HSE06 + one-dimensional multiphonon theory predicts that a C atom occupying an O lattice site (C_O) in monoclinic HfO2 (space group P21/c) (O site with Hf coordination number 3 and average bond distance 2.08 Å, supercell moment 1 μB for charge +1, 0 μB for charge 0, metastable atomic arrangement for charge 0) (remark: it has rearranged away from the named sites; one charge is never the lowest (negative U); the carrier changes its orbital on the way; other routes probably dominate; depends on where the coupling is taken; such values missed their lab check badly, and real capture can be far faster) has a σn (direct multiphonon, 300 K, q = +1) of 1.8e-18 cm², a σn (direct multiphonon, 150 K, q = +1) of 8.4e-19 cm², a σn (direct multiphonon, 450 K, q = +1) of 4.5e-18 cm², a Cn (300 K, direct multiphonon capture, defect charge q = +1 before capture) of 1.7e-11 cm³/s and a thermal activation energy of σn near 300 K, electron capture at q = +1 of 0.05 eV.

HISS + one-dimensional multiphonon theory with HSE06 coupling predicts that interstitial H complexed with a Ge atom occupying a Ga lattice site (H_i–Ge_Ga) in GaN (N↑ − N↓ equivalent to 1 μB at q = +1 and 0 μB at q = 0, higher-lying local minimum at q = 0) (remark: one charge is never the lowest (negative U); the pair isn't bound at some charges; near or past the s-wave limit, so it only shows fast capture; such values missed their lab check badly, and real capture can be far faster) has a σn (direct multiphonon, 300 K, q = +1) of 7.8e-13 cm².